Calculated properties

[DFT (PBEsol)] R-Nb2O5 in C2/m, +0.5% uniaxial strain along [010]: largest Nb–ligand distance in the first coordination shell = 2.181 angstrom, average lateral strain = -0.151 %
[r2SCAN meta-GGA] PtCo2NiB4 in Pm: mean atomic volume = 8.5 Å^3/atom
[rev-vdW-DF2] SnGeO2 in P4/nmm: orientationally averaged effective hole mass (harmonic average) = 2.735 m_0
[DFT (PBE)] Pt3PdGeSi3 in Pm: electronic DOS in a window of about ±0.2 eV centered on the Fermi energy = 0.234 states/eV per atom
[LAK] ZrTa2C3 in P-3m1: electronic DOS in a window of about ±0.2 eV centered on the Fermi energy = 0.262 states/eV per atom
[PW91] ScGaN2 in P3m1, in the InGaN2 lattice: calculated minimum vertical band gap = 1.947 eV
[DFT (PBE)] La3YO6 in P3m1: calculated minimum vertical band gap = 3.990 eV
[DFT-LDA] WGeSi in Cmcm, -1.6% [100] uniaxial strain: mean atomic volume = 13.8 Å^3/atom
[r2SCAN meta-GGA] Al2Co in P-3m1: electronic DOS in a window of about ±0.2 eV centered on the Fermi energy = 0.357 states/eV per atom, Fermi-surface average of v_F = 5.959 10⁵ m/s
[PBE+D3(BJ)] HfSSe in C2/m, at 1.5 GPa: minimum optical phonon frequency ω_min at the Γ point (imaginary modes negative) = 56.96 cm^-1
[CHGNet 0.3.0 (machine-learned potential)] Y4Sc2InGaN8 in Cm, -1.2% equibiaxial strain in (001): strain energy per atom = 2.763 meV atom⁻¹, half-trace of the in-plane stress tensor (compression negative) = -2.838 GPa
[PBE+D4] In4TeSSe2, sheet (remark: doubtful): E_vac − E_CBM = 4.41 eV